Simulation summary

When polar o-ZrO2 with 3.12% of the cations replaced by Sr and 1.56% of the O sites left vacant as compensation (ε_biax = +2%, (111) film, one Zr31SrO63 SQS, monodomain, axes: 1 long, 3 along P (P = 0 in fluorite)) is calculated with r2SCAN+rVV10, the electronic (clamped-ion) part of the piezoelectric coefficient e33 is 0.60 C/m2, the internal-strain term of e33 is -2.03 C/m2 and the clamped-ion elastic stiffness C33 is 399 GPa.
We ran r2SCAN+rVV10 on w-GaN:Gd with Gd at 8.33% of cation sites (zero pressure, one Ga44Gd4N48 SQS, single-domain state) and found that its electronic (clamped-ion) part of the piezoelectric coefficient e33 is -0.88 C/m2, its internal-strain term of e33 is 1.93 C/m2 and its clamped-ion elastic stiffness C33 is 423 GPa.